Calculated properties

CuPtCd<sub>4</sub> in P4/mmm, #123 | PBEsol (remark: doubtful) | formation energy referenced to the Fm-3m phases of PtCd<sub>2</sub> and CuCd<sub>2</sub>: 4.311 meV/atom